Computed values

Zn₂SnGeN₄ (space group Pmn2₁, orthorhombic) by r2SCAN (remark: no self-trapped carrier was found) → self-trapping energy of the hole polaron 0.00 eV